{"formula": "tetragonal (P42/nmc) Hf0.75Zr0.25O2 with Ba on 3.12% of the cation sites and compensating vacancies on 1.56% of the O sites", "case": "stress-free, one quasi-random Hf23Zr8BaO63 cell", "xc": "LDA", "remark": "not checked against measurements; the tetragonal cell is distorted, and is tetragonal only on average", "orientationally averaged ε∞": 5.27}
{"formula": "ZrO2", "sg": "Pca21", "case": "Be on Zr's site, in the growth that favours it most, with chemical potentials relative to the elements of -4.85 eV for Be and -8.99 eV for Zr", "xc": "r²SCAN with HSE06 band edges", "remark": "not checked against measurements", "formation energy (charge 0, Fermi level at VBM) [eV]": 4.07, "formation energy (charge -1, Fermi level at VBM) [eV]": 6.00, "formation energy (charge -2, Fermi level at VBM) [eV]": 7.08, "defect formation energy with EF halfway between the VBM and CBM [eV]": 1.58}
{"formula": "amorphous In-Ga-Zn oxide (In:Ga:Zn = 1:4:1)", "case": "O atom (neighbours Zn at 1.94 Å (which has 4 O), In at 2.04 Å (5 O), In at 2.11 Å (6 O); 2.64 Å from the defect) at interstitial H (charge -1; as H on metal; nearest metals Ga at 1.6 Å, Ga at 2.9 Å, Ga at 3.1 Å, In at 3.2 Å and In at 3.2 Å)", "xc": "HSE06 ΔSCF on r²SCAN geometries", "remark": "not checked against measurements; a learned potential made the glass; usually not the lowest form at this charge; includes a lasting rearrangement of the glass; without the cell's charged background, about 0.2 eV higher per unit of positive charge", "oxygen 1s core-level binding energy minus its mean value in the film without defects [eV]": -0.81}
{"formula": "amorphous InGaZnO₄ generated with a cooling rate of 3 K/ps", "case": "O atom (bonded to 2 In and 1 Ga; 2.03 Å from the defect) at interstitial H (charge +1; as a hydroxyl; nearest metals Ga at 2.3 Å, Ga at 2.4 Å, In at 2.6 Å, Ga at 3.0 Å and Ga at 3.0 Å)", "xc": "LAK on r²SCAN geometries", "remark": "such values missed their lab check; a learned potential made the glass", "electric quadrupole coupling constant C_Q of the O-17 nucleus [MHz]": 4.14}
{"formula": "a-In–Ga–Zn–O with cation ratio In:Ga:Zn = 4:1:1", "case": "O atom (bonded to 4 In; 3.88 Å from the defect) at an O vacancy holding one H (charge -1; as H on metal; the missing O was bonded to 3 In and 1 Zn; nearest metals Ga at 1.7 Å, In at 1.7 Å, In at 2.5 Å, In at 2.9 Å and Zn at 3.2 Å)", "xc": "HSE06 on r²SCAN geometries", "remark": "such values missed their lab check; a learned potential made the glass; metals trap two of the electrons, and in HSE06 such forms are almost never as stable as charge +1", "electric quadrupole coupling constant C_Q of the O-17 nucleus [MHz]": -2.68}
{"formula": "non-crystalline HfO₂ with 6.7 surface OH groups per square nanometer", "case": "reaction O-H* + HfCp(NMe2)3 → O-Hf(C5H5)(NMe2)2* + HNMe2 (HfCp(NMe2)3 = (cyclopentadienyl)tris(dimethylamido)hafnium) at a full inhibitor layer of butylamine (bound by BuNH2 + OH* → C4H10N* + H2O; 4.2 per nm²), in-plane cell area 1.19 nm²", "xc": "HSE06-D3(BJ)//r²SCAN+rVV10", "remark": "not checked against measurements; a higher saddle may lie on the way; from a constrained structure, not a true saddle; one patch of a glass that a learned potential made; the true top may be higher", "energy of the transition state with respect to the separated reactants [eV]": 2.32, "energy barrier with respect to the adsorbed state [eV]": 3.16, "transition-state destabilization by the inhibitor (positive if raised), inhibited minus uninhibited surface at their respective best sites [eV]": 4.07}
{"formula": "bare (101̄0) face of AlN", "case": "surface Al atom (bonded to 3 N, and to Ru of the adsorbate; 0.2 Å below the adsorbate-free surface's top heavy atom; one of 2 alike) beside intact adsorbed RuCp2, adsorbate coverage of 1.08 per nm²", "xc": "r²SCAN on r²SCAN+rVV10 geometries", "remark": "partly dissociated, with a bond stretched by over 18%", "ground-state Bader charge of Al [e]": 2.37, "atoms-in-molecules (AIM) charge on Al with the core vacancy present and its charge counted [e]": 2.48}
{"formula": "CH₃CHCH(ads) → CH₂CHCH(ads) + H(ads) on NiSi(111) with mixed Ni/Si termination", "xc": "r²SCAN+rVV10//rev-vdW-DF2", "remark": "not checked against measurements", "reaction energy E_rxn, non-interacting separate adsorbates [eV]": 0.01}
{"formula": "the aqueous oxidation of the Ge-H bond of Ge(SiH3)2(OH)-H (a cluster model of SiGe) by peracetic acid", "case": "3 further explicit waters, etchant at 1 mol/L, one-step oxidation", "xc": "r²SCAN-D4/SMD//B3LYP-D4", "remark": "this method missed its lab check", "relative Gibbs energy of the pre-reactive complex (25 °C, separated reactants as zero) [kJ mol⁻¹]": 20.1, "free energy barrier from the separated reactants at 25 °C for forming Ge–O and H–O bonds and breaking Ge–H and O–O bonds with transfer of 2 H [kJ mol⁻¹]": 60.5, "free energy of the product complex with respect to the isolated reactants at 25 °C [kJ mol⁻¹]": -359.8}
{"formula": "antipolar orthorhombic ZrO₂ (Pbca) with 12.5% of the cations replaced by Sc and 6.25% of the anions by F", "case": "zero stress, one Zr₂₈Sc₄O₆₀F₄ special quasirandom structure (SQS)", "xc": "LDA", "remark": "not checked against measurements", "relative energy (polar Pca2_1 phase = 0) [meV per formula unit]": -10.8}
{"formula": "gaseous Ti(NMe2)2", "case": "name: bis(dimethylamido)titanium", "xc": "r²SCAN-D4//ωB97X-D3(BJ)", "remark": "not checked against measurements", "vertical ionisation energy (VIE) [eV]": 5.83, "adiabatic ionisation potential (AIP) [eV]": 5.77, "VEA [eV]": 0.15, "AEA [eV]": 0.19, "anion vertical detachment energy [eV]": 0.23}
{"formula": "alpha-Al2O3", "sg": "R-3c", "case": "Mn on Al's site, charge -1, 5 unpaired electrons", "xc": "PBEsol (partly with r²SCAN force constants) + T-matrix", "remark": "not checked against measurements; the defect's scattering is probably a little low; a weak resonance can come from the cell's size; leaves out scattering by the defect's spin or reorientation", "frequency of resonant phonon scattering [THz]": 4.8}
{"formula": "a-In–Ga–Zn–O with cation ratio In:Ga:Zn = 5:1:3", "case": "O atom (of a hydroxyl; neighbours In at 2.14 Å (which has 5 O), In at 2.20 Å (6 O), In at 2.60 Å (5 O); H at 1.000 Å; 1.0 Å from the defect) at an O vacancy holding two H (charge +2; as one H on metal and a hydroxyl; the missing O was bonded to 3 In and 1 Zn; nearest metals In at 2.1 Å, In at 2.1 Å, In at 2.6 Å, Zn at 2.7 Å and In at 3.6 Å)", "xc": "LAK on r²SCAN geometries", "remark": "such values missed their lab check; a learned potential made the glass; includes a lasting rearrangement of the glass", "electric quadrupole coupling constant C_Q of the O-17 nucleus [MHz]": -4.78, "electric field gradient asymmetry parameter": 0.48}
{"formula": "(101) surface of α-cristobalite SiO₂ with Si-CH₃ groups at a coverage of 4.9 nm⁻²", "case": "F atom (bonded to Si of the surface) of reacted WF6 (split into CH3F5W (with CH3 from the slab, with no bond to the surface) and F (on Si)), adsorbate coverage of 0.61 per nm²", "xc": "PBEsol ΔSCF on r²SCAN+rVV10 geometries", "remark": "not checked against measurements; other products may be lower", "F 1s binding energy minus that of F bonded to W in gaseous WF₆ [eV]": -1.74}
{"formula": "Al", "sg": "Fm-3m", "case": "free-standing 1.15 nm thick (111) film, 5 atomic layers, with 7.3 Cl atoms/nm² adsorbed in an ordered layer on the top face, 300 K, current along [10-1]", "xc": "PBEsol on rescaled r²SCAN geometries", "remark": "not checked against measurements; the adsorbed atoms are so close that they probably repel and overlap", "ballistic conductance per unit width at E − EF = -0.2 eV [G₀/nm]": 13.9, "ballistic conductance per unit width at E − EF = -0.1 eV [G₀/nm]": 13.1, "ballistic conductance per unit width at E − EF = +0.1 eV [G₀/nm]": 14.9, "ballistic conductance per unit width at E − EF = +0.2 eV [G₀/nm]": 14.5}
{"formula": "[WOCl(OH)₂(H₂O)₂]⁰(aq)", "case": "distorted octahedral, S = 1/2", "xc": "B3LYP-D4/C-PCM with no outer waters", "W–Cl bond length [Å]": 2.437, "d(W–O_oxo) [Å]": 1.719, "shortest W–OH bond length [Å]": 1.945, "max. tungsten–hydroxide bond length r(W–OH) [Å]": 1.954, "minimum W–O(H2O) bond distance [Å]": 2.190, "longest W–O(aqua) distance [Å]": 2.371}